[rev-vdW-DF2//r2SCAN+rVV10] amorphous Al₂O₃ with 7.2×10¹⁴ F atoms/cm², reaction Al* + 3 F* + PMe3(g) → Al vacancy + AlF3(PMe3)(g) at a top Al atom (originally bonded to 2 O and 2 F), A = 1.11 nm² per surface cell (remark: not checked against measurements; one patch of a glass that a learned potential made; the surface is metastable, as it has a lower form): overall reaction energy per atom removed = 1.26 eV
[RPBE//r2SCAN+rVV10] ZrF₄ in its bulk form [C2/c], etch reaction ZrF4(s) + 2 CH3OH(g) → ZrF2(OCH3)2(g) + 2 HF(g) (remark: only r2SCAN+rVV10 has a lab check's verdict): overall reaction energy per atom removed = 1.30 eV